At the a learned potential, quasi-harmonic to first order, on a structure that the potential relaxed and DFT didn't level, Y3AlO6 (space group No. 36) shows a MLIP-predicted c-axis CTE at room temperature of 6.0 10⁻⁶/K.
At the r²SCAN level, ZnAlSbTe (space group No. 160) shows a bulk modulus of 53 GPa.